[r2SCAN] MgPb2SnS4 (space group P-1, triclinic), substitutional Bi impurity at the Mg site (Bi_Mg), 1 in 4: cell length a = 4.064 Å, unit-cell edge length b = 7.164 Å, lattice parameter c = 7.146 Å, ⟨d_NN⟩ (dopant site, 6-fold coordination) = 2.851 Å, volumetric strain based on volume per atom = 2.269 %